Compound & Symmetry & System & Theory & Remark & ΔE relative to the P3m1 configuration [meV/atom] \\
\hline
NbSSe & #187 & P-6m2 order with 5% unlike pairs & DFT (r2SCAN) & doubtful: it includes the strain energy of another functional's geometry & 1.319 \\
HfZrVN$_3$ & #164 & P-3m1 order with 0% unlike pairs & WC & doubtful: it includes the strain energy of another functional's geometry & 2.460 \\
AlBP$_2$ & #1 & P1 order & PET-OMat-S (machine-learned potential) & - & -45.12 \\
NaAgCl2 & P-3m1 & - & DFT-PBE & doubtful: it includes the strain energy of another functional's geometry & -1.496 \\
Ga$_5$Al$_3$N$_8$ & #8 & Cm order with 50% unlike pairs & MS2 & doubtful: it includes the strain energy of another functional's geometry & -2.241 \\
Sn$_2$SSe$_3$ & #164 & P-3m1 order with 25% unlike pairs & DFT (r2SCAN) & doubtful: it includes the strain energy of another functional's geometry & -0.133 \\
Au$_3$In$_4$Sn$_2$ & #164 & P-3m1 order with 33% unlike pairs & DFT (LDA) & doubtful: it includes the strain energy of another functional's geometry & 0.874 \\
V$_2$S$_3$Se & #187 & P-6m2 order with 15% unlike pairs & PET-OMat-S (machine-learned potential) & doubtful: it includes the strain energy of another functional's geometry & 11.46 \\